formula	symmetry	system	theory	remark	result	observed
hydroxylated m-HfO2(-111) with 2.3 terminal and 2.3 bridging OH groups per nm²	-	band of the bend of OH bonded to two Hf (the lower in wavenumber of 2 such; 2 modes per cell) at the reacting site before the step O-H* + Hf(OMe)4 → O-Hf(OMe)3* + MeOH, 1.3 nm² cell	GGA-PBEsol	not checked against measurements	infrared intensity per cell for polarization perpendicular to the surface 44 km/mol	-
protolytic elimination of HF from MoO2F2 + CH3OH to form MoO2(CH3O)F in the gas phase	-	-	ωB97X-D3(BJ)	-	change in entropy from reactants to products at 298 K and 1 bar -5.6 J/(mol K); reaction zero-point energy change ΔE_ZPE -6.2 kJ/mol	-
amorphous In-Ga-Zn oxide (In:Ga:Zn = 2:1:2)	-	Zn atom (bonded to 3 O; 3.60 Å from the defect) at interstitial H (charge -1; as a hydroxyl; nearest metals In at 2.6 Å, Zn at 2.7 Å, In at 2.7 Å, In at 2.7 Å and In at 2.8 Å)	r²SCAN	not checked against measurements; a learned potential made the glass; it may ionize in a larger cell; metals trap two of the electrons, and in HSE06 such forms are almost never as stable as charge +1; includes a lasting rearrangement of the glass; without the cell's charged background, about 0.2 eV higher per unit of positive charge; with the core hole its sign may differ	initial-state ΔBE(Zn 1s) vs. the Zn mean in the defect-free film 0.28 eV; Zn 1s BE shift (initial state only, same atom, defective minus pristine) 0.03 eV	-
Ag	-	V_Ag-mediated Cu_Ag diffusion, path: the lowest for long-range travel	r²SCAN	-	migration energy 0.62 eV	-
NiSi2 (fluorite, C1), Σ11 (113)[1-10] symmetric tilt GB, Cu on Si site	-	most stable site, one solute atom per 0.72 nm²	r²SCAN	-	shortest Cu–Ni interatomic distance involving the solute 2.42 Å; shortest Cu–Si interatomic distance involving the solute 2.42 Å; atoms-in-molecules (AIM) charge of the Cu solute atom 0.05 e; Voronoi polyhedral volume of the Cu solute atom 14.0 Å3	-
amorphous InGaZnO4 (cooled at 3 K/ps)	-	In atom (with a share of the trapped electrons; neighbours O at 2.09, 2.18, 2.24 and 2.26 Å; nearest metal Zn at 2.82 Å; 4.88 Å from the defect) at interstitial H (charge -1; as a hydroxyl; nearest metals Ga at 2.4 Å, Ga at 2.5 Å, Zn at 2.5 Å, Ga at 2.8 Å and In at 2.8 Å)	LAK ΔSCF on r²SCAN geometries	not checked against measurements; a learned potential made the glass; the structure isn't a minimum in HSE06; metals trap two of the electrons, and in HSE06 such forms are almost never as stable as charge +1; includes a lasting rearrangement of the glass; without the cell's charged background, about 0.2 eV higher per unit of positive charge	In 3d chemical shift in binding energy, referenced to the average of all In sites in the defect-free film -0.08 eV	-
the reaction SiH2N(C(CH3)(NCH(CH3)2))(CH(CH3)2)* → SiHN(C(CH3)(NCH(CH3)2))(CH(CH3)2)* + H* on Co/Si-terminated CoSi(100)	-	-	RPBE//rev-vdW-DF2	-	barrier height from the adsorbed reactant to the transition state 0.28 eV	-
freestanding HfO2 membrane with (001) faces and 6 cation layers, derived from the polar oIII polymorph (Pca2_1)	-	polar axis c, 1×2 cell, with 2 × (OH⁻ added on the positive face and H⁺ added on the negative face), doped with 1 La for Hf and 1 F for O per 52 Å² cell, dopants in the outermost cation layer at the polarization's positive face	r²SCAN+rVV10	not checked against measurements; sensitive to the arrangement of H; the k-mesh can miss a band edge	ionisation potential at the positive polar surface 6.83 eV; ionization potential of the negatively polarized surface 5.71 eV; electron affinity of the positive polar surface 2.77 eV; electron affinity of the negative polar surface 1.65 eV; calculated band gap (counting any surface states) 4.06 eV	-
(2×1)-reconstructed Si(100) surface with each dimer capped by one NH2 and one H and all NH2 on the same side of the row	-	band of the wag of NH2 bonded to Si (mixed with the Si-N stretch of NH2 bonded to Si; the lower in wavenumber of 2 such; one mode per cell) at the reacting site after the step N-H* + MoO2Cl2 → N-MoO2Cl* + HCl, 1.2 nm² cell	GGA-PBEsol	not checked against measurements; the product may have lower forms	infrared intensity per cell for polarization perpendicular to the surface 47 km/mol	-
a-SiO2 with an OH site density of 4.1 sites/nm²	-	reaction [C4H7O2]* + HfCl4 → Cl* + [C4H7O2]HfCl3 at a full inhibitor layer of butanoic acid (bound by nPrCOOH + OH* → C4H7O2* + H2O; 3.4 per nm²), 1.45 nm² cell, gas at 10 Pa	transition-state theory on r²SCAN+rVV10	not checked against measurements; an unconfirmed saddle; one patch of a glass that a learned potential made; the slab has a lower form; with estimated vibrations	Arrhenius activation energy Ea with the adsorbed state as initial state, T = 250 °C 1.60 eV; log10 of the frequency factor for reaction of the adsorbed molecule in s⁻¹ at 250 °C 13.1; log10 k_fwd (k_fwd in s⁻¹, adsorbed reactant) at 250 °C -2.3; common logarithm of the rate coefficient for the reverse process (per second) at 250 °C 1.5; log10 of the reaction probability per surface collision at 250 °C -4.3	-
an isolated pair of neutral He and Ca atoms	-	lowest electronic state found, classical scattering by the repulsive part of the potential, by centre-of-mass energy	scalar-relativistic r²SCAN	not checked against measurements	elastic momentum-transfer cross section Qm at 100 eV 1.32 Å²; elastic momentum-transfer cross section Qm at 300 eV 0.585 Å²; elastic momentum-transfer cross section Qm at 1000 eV 0.207 Å²; elastic momentum-transfer cross section Qm at 3000 eV 0.0619 Å²	-
gaseous c-C2H4O	-	name: ethylene oxide	binary-encounter-Bethe (BEB) theory on Hartree-Fock orbitals with an ωB97M-V threshold	not checked against measurements	Maxwellian EII rate coefficient at kT_e = 2 eV 1.3e-16 m³/s; Maxwellian EII rate coefficient at kT_e = 3 eV 1.1e-15 m³/s; Maxwellian EII rate coefficient at kT_e = 5 eV 7.4e-15 m³/s; Maxwellian EII rate coefficient at kT_e = 10 eV 4.1e-14 m³/s	-
CHOH adsorbed on the Mo(110) surface	-	-	r²SCAN+rVV10//rev-vdW-DF2	the same calculation in rev-vdW-DF2 missed its lab check; some starts fell apart, so it may be short-lived	formation energy taking CH4(g), H2O(g) and H2(g) as reference states 1.02 eV	-
clean ruthenium (0001) surface	-	full inhibitor layer of p-toluidine (bound by toluidine → C7H8N* + ½ H2), 1.57 nm² cell, 1.9 molecules per nm²	r²SCAN+rVV10	this method missed its lab check on layers' densities and losses	mean reaction energy, ΔE_rxn, per molecule -2.86 eV; adsorption reaction energy of the weakest-bound molecule in the layer (negative = exothermic) -2.76 eV	-
Sb_3 on TiN(111):NH, with NH in all sites of the next N layer	-	unreacted with the surface	RPBE	the same calculation in r2SCAN+rVV10 missed its lab check; an idealized termination	energy of the heaped or upright form less the flat-lying form 0.05 eV	-
baddeleyite (O2Zr)	-	Fe atom occupying a Zr lattice site (Fe_Zr), charge +1, spin 5/2, about C1 symmetry, nucleus: O with 1 Fe at 1.97 Å and 3 Zr at 2.21 to 2.36 Å, 1.97 Å from the atom with the most spin	r²SCAN on HSE06 geometries	in a test radical the isotropic part was over 25% off the all-electron value	¹⁷O isotropic hyperfine coupling constant -3.52 MHz; oxygen-17 anisotropic hyperfine constant b, defined by A∥ = a + 2b 1.24 MHz	-
t-phase (P42/nmc) Hf0.5Zr0.5O2 with Gd and Ge dopants on 12.5% and 6.25% of the cation sites and compensating vacancies on 3.12% of the O sublattice	-	stress-free, one quasi-random Hf13Zr13Gd4Ge2O62 cell	GGA-PBEsol	the same calculation in r2SCAN+rVV10 missed its lab check	ΔE relative to the polar Pca2_1 phase -38.3 meV per formula unit	-
amorphous Ga2O3	-	Ga atom (bonded to 5 O at 1.85 to 1.98 Å), defect-free, quenched sample 2	LAK on r²SCAN geometries	such values missed their lab check; a learned potential made the glass	C_Q (e²qQ/h) of ⁷¹Ga -6.4 MHz	-
N on O's site in amorphous In-Ga-Zn oxide (In:Ga:Zn = 1:1:4)	-	at an O site originally bonded to Zn at 1.97 Å, Zn at 1.97 Å, In at 2.08 Å, In at 2.48 Å	HSE06 (relaxed in HSE06)	a learned potential made the glass; not checked against measurements, and a related check on crystals missed; one site in one model	reaction energy ΔE for V_O (charge 0) + ½N2 → filled site (charge -1) with EF at the conduction band minimum (negative if favourable) 1.01 eV; reaction energy ΔE for V_O (charge +2) + ½N2 → filled site (charge -1) with EF at the conduction band minimum (negative if favourable) 0.64 eV	-
transition state for the gas-phase ligand-exchange reaction TaF5 + Si2H6 → TaHF4 + SiH3SiH2F	-	singlet path	ωB97X-D3(BJ)	-	Si···F separation in the nascent bond 1.90 Å; BO_Mayer(Si–F) of the forming bond 0.50	-
gas-phase dissociative electron attachment e⁻ + HfCpH → HfCp + H⁻	-	-	B2GP-PLYP-D3(BJ)//ωB97X-D3(BJ)	not checked against measurements; a ground state's spin is unsure; a structure keeps a stray imaginary mode; spin-contaminated	thermodynamic threshold energy at 0 K 2.52 eV	-
AlNi	Pm-3m	Ti atom occupying an Al lattice site (Ti_Al), CsCl type structure, 108-site supercell	r²SCAN	the lone C has another site of nearly the same energy	Bader charge on Ti 1.38 e; nearest Ti–Ni separation 2.48 Å; off-center displacement of Ti 0.00 Å; nearest-neighbour coordination of titanium 8; relaxation volume ΔV_rel 3.5 Å3; isotropic part of the elastic dipole tensor 3.9 eV	-
the aqueous cleavage of the Si-O bond of Si(OSiH3)2F-OSiH3 (a cluster model of SiO2) by H2F3⁻	-	3 further explicit waters, etchant at 1 mol/L, associative path	PBE0-D3(BJ)/SMD//B3LYP-D4	this method missed its lab check	ΔG‡(25 °C, largest rise from reactants or any earlier minimum) 54.4 kJ/mol; log10 k (Eyring, per bond, k in s⁻¹, 25 °C, 1 M etchant) 3.3	-
CH3CCH2* + O* → CH3CCH* + OH* step on the (110) surface of W	-	-	r²SCAN+rVV10//rev-vdW-DF2	the same calculation in rev-vdW-DF2 missed its lab check; a lower path, on which other bonds change too, may exist	activation barrier from reactants adsorbed at infinite separation 1.44 eV	-
beta-N4Si3	-	interstitial N (N_i), net spin 1 μB at charge 0 and 0 μB at charge -1, in a metastable form at charge -1	HISS	-	ΔQ (0/-1) 1.02 amu^½ Å; ΔR_max between charge states 0 and -1 0.13 Å	-
cubic O4Ru	-	-	rev-vdW-DF2	not checked against measurements	heat of formation -0.75 eV/atom	O4Ru (phase not stated): formation enthalpy = -239.3 kJ/mol
gaseous Ir(SiH3)	-	name: (silyl)iridium	B2GP-PLYP-D3(BJ)//ωB97X-D3(BJ)	not checked against measurements	vertical ionisation energy (VIE) 8.69 eV; AIE (cation rearranges) 7.02 eV; EA_ad 1.94 eV; VDE (anion) 2.04 eV	-
bare Co(0001)	-	ordered monolayer of the alcohol C4H10O (R-OH → RO* + ½ H2, R = butyl), 3.81 molecules per nm², 1 per cell	rev-vdW-DF2	not checked against measurements	monolayer formation energy per molecule from the uncoated substrate and the vapor (negative values favorable) -1.11 eV; reaction energy per unit area relative to the uncoated surface and gas-phase molecules (negative = favorable) -4.2 eV/nm²; substrate workfunction (WF) before SAM deposition 5.23 eV	-
reaction Ti(N(CH3)2)4(g) + 3/2 [AlCl3]2(g) + 5/2 H2(g) → Al3Ti(s) + 4 CH3NCH2(g) + 9 HCl(g)	-	-	ωB97M(2) with measured sublimation enthalpies and rev-vdW-DF2's formation energy of the solid	the same calculation in ωB97M-V missed its lab check	ΔrH(298 K) 15.50 eV	-
Ir	-	V_Ir-mediated Ti_Ir diffusion, path: the lowest for long-range travel	RPBE	-	migration energy 2.47 eV	-
conversion of HF + Si(OH)3(OBF(OH)) to BF2(OH) + Si(OH)4 in water	-	undissociated molecules at 1 mol/L in pure water, no explicit solvent	r²SCAN-D4/SMD//B3LYP-D4	ωB97M-V favors borates' fluorination far too much, to judge by measurements; the continuum hydrates HF too weakly	free energy of reaction ΔGr (T = 25 °C) -20.1 kJ/mol	-
NTa	P-6m2	randomly placed Ta vacancies, 2.9 per 100 lattice sites, or 6% of the Ta sites, atoms at rest, averaged over directions	LDA + Kubo-Greenwood on PBEsol geometries	not checked against measurements; unreliable and perhaps mostly an artifact, as the method gives even the perfect crystal a sizable resistivity; the host has few or slow carriers, so it may be off severalfold	residual (zero-temperature) resistivity 581 uOhm cm; specific residual resistivity of the defects ρ0/c 200 μΩ cm per % of sites	-